With r²SCAN+rVV10, we obtain for a vacuum-separated Hf0.5Zr0.5O2 (011) slab containing 4 cation planes and constructed from the non-centrosymmetric orthorhombic structure (space group Pca2_1) (spontaneous polarization along c, Hf/Zr/Hf/Zr plane sequence, 3 H2O/37 Å² adsorbed on each face, 1 H⁺/37 Å² shifted from the + face to the − face) (remark: the same calculation in HSE06 missed its lab check; sensitive to the arrangement of H; the k-mesh can miss a band edge) a bulk-referenced ionization potential of the positively polarized surface of 6.87 eV and an IE from the bulk valence band edge (P⁻ face) of 6.04 eV.

With r²SCAN+rVV10, we obtain for a vacuum-separated HfO2 (001) slab containing 6 cation planes and constructed from the non-centrosymmetric orthorhombic structure (space group Pca2_1) (polar axis [001], O → N on the + face and O → F on the − face, 1 each per 26 Å²) (remark: the same calculation in HSE06 missed its lab check; the k-mesh can miss a band edge) a bulk-referenced ionization potential of the positively polarized surface of 7.42 eV and an IE from the bulk valence band edge (P⁻ face) of 7.76 eV.

With one-shot HSE06 on r²SCAN+rVV10 orbitals and geometries, we obtain for a free-standing (001) film of 8 cation layers cut from polar orthorhombic (Pca21) ZrO2 (polar axis c, with 2 H2O taken up on each face per 27 Å² cell, faces named by its polarization as cut) (remark: not checked against measurements; the film left that phase as it relaxed, and what it became depends on the search; sensitive to the arrangement of H; the k-mesh can miss a band edge) an ionisation potential at the positive polar surface of 5.93 eV, an E_vac − E_VBM at the negative polar surface of 6.60 eV, an electron affinity (positive polarization face) of 0.50 eV, an Eea (negatively polarised face) of 1.16 eV and a calculated band gap (counting any surface states) of 5.43 eV.